{"compound": "ordered GeSe0.5Te0.5", "space_group": "R3m", "system": "+1% biaxial strain in the (0001) plane", "method": "r2SCAN+rVV10", "strain-induced change in total energy [meV/atom]": 1.351, "average of the two in-plane principal stresses (tension taken as positive) [GPa]": 0.846}
{"compound": "cadmium zirconium oxide Cd2ZrO4", "space_group": "Imma", "method": "DFT-LDA", "orientationally averaged effective hole mass (harmonic average) [mₑ]": 1.437}